Simulation summary

NiAs-type CrTe
functional: PBEsol
remark: not the ground state
formation energy from the elements: 0.1 eV/atom

cubic NbBaO₃, -0.75% uniaxial strain along [110]
functional: PBE
crystal density: 6.623 g/cm3
mean nearest-neighbour distance: 2.225 Å
shortest bond length from O to its first coordination sphere: 2.056 Å
first-shell O bond distance (max.): 2.063 Å
mean transverse strain ε_trans: 0.218 %

SnZnS2 in R3m
functional: rev-vdW-DF2
volume: 25 A^3/atom

Al2TaNbO8 in Cm, -1.5% biaxial strain in the (001) plane
functional: HSE06@PBE
calculated energy gap: 5.7 eV

PbGeO₂S₂ in Cmmm
functional: MACE-MPA-0 (machine-learned potential)
remark: without LO-TO splitting
maximum zone-center phonon frequency (no LO-TO splitting): 434 cm-1

Pd in Fm-3m
functional: PBE
density of electronic states g(E) within roughly 0.2 eV on either side of the Fermi level: 2.227 states/eV per atom
Fermi velocity averaged over the Fermi surface: 2.756 10⁵ m/s
Hill shear modulus: 46.06 GPa
aggregate Young's modulus Y (VRH): 126.6 GPa
C11: 200.9 GPa
C12: 151.1 GPa
observed: shear modulus 43 GPa (polycrystal, 298 K, coarse-grained, ultrasonic), Young's modulus 115 GPa (fcc, 293 K, static), C11 224 GPa (single crystal, 298 K), C12 173 GPa (fcc)

ordered K₁.₅Na₀.₅CrO₄ in P-3m1, -1% biaxial strain in the (10-10) plane
functional: PBEsol
remark: doubtful
conduction-band effective mass: 4.36 m_e

CrWN₂ in P3m1
functional: PBEsol
remark: doubtful
volume: 9 A^3/atom

AuCo₃ in Pm-3m, +4.5% uniaxial strain along [111], other dimensions held
functional: PBE
calculated energy gap: 0.0 eV

V₄TaN₅ in P-6m2
functional: PBEsol
volume: 9 A^3/atom

TiZr2Ta5Si4 in Cmm2, -3% uniaxial strain along [010]
functional: rSCAN
density of electronic states g(E) within roughly 0.4 eV on either side of the Fermi level: 0.549 states/eV per atom

ordered Si₀.₅Ge₀.₂₅Sn₀.₂₅ in P-4m2, +2.4% biaxial strain in the (001) plane
functional: PET-OMat-S (machine-learned potential)
E_strain: 9.266 meV per atom
average in-plane normal stress (+ tensile, − compressive): 2.434 GPa

Ta₂Zr in I4/mmm
functional: r2SCAN
density of electronic states g(E) within roughly 0.2 eV on either side of the Fermi level: 1.192 states/eV per atom

ordered AlSb₀.₅As₀.₅ in R3m, -2.4% biaxial strain in the (0001) plane, other dimensions held
functional: MS2
remark: doubtful: it includes the strain energy of another functional's geometry
E_strain: 0.052 meV per atom

In₃PSb₂ in P3m1
functional: PBEsol
crystal density: 5.452 g/cm3
mean nearest-neighbour distance: 2.682 Å
lattice parameter a: 4.458 Å
c lattice constant: 10.95 Å
average distance from the In site to its 4 nearest neighbors: 2.736 Å

ordered PbGe₀.₅Si₀.₅O₄ in Cmm2
functional: SevenNet-l3i5 (machine-learned potential)
formation energy from the elements: -1.3 eV/atom

Cs2Ge2Br3I3 in Pmmm
functional: PBE
bulk modulus B: 20 GPa

AlB₃N₄ in Amm2
functional: LDA
calculated energy gap: 2.3 eV

TiHfN in Cmmm
functional: PET-MAD-S 1.6 (machine-learned potential)
volume: 14 A^3/atom

HoAs in Fm-3m, -1.5% biaxial strain in the (110) plane
functional: PBEsol
remark: not the ground state
crystal density: 8.661 g/cm3
mean nearest-neighbour distance: 2.820 Å
shortest bond length from Ho to its first coordination sphere: 2.820 Å
first-shell Ho bond distance (max.): 2.856 Å
strain perpendicular to the (110) plane: 1.014 %

CuAu-I ordered InGaAs2 in P-4m2, -0.75% biaxial strain in the (001) plane
functional: r2SCAN
volume: 25 A^3/atom

Al₂MnF₉ in Cmcm
functional: PBE+U
volume: 14 A^3/atom

IrRu₃ in Pmm2, +4.5% biaxial strain in the (001) plane, other dimensions held
functional: revTPSS
density of electronic states g(E) within roughly 0.2 eV on either side of the Fermi level: 1.002 states/eV per atom

Si8C7Ge in Pm, +1.5% uniaxial strain along [001]
functional: PET-OMat-S (machine-learned potential)
E_strain: 2.534 meV per atom
applied uniaxial stress (σ > 0 for tension): 4.611 GPa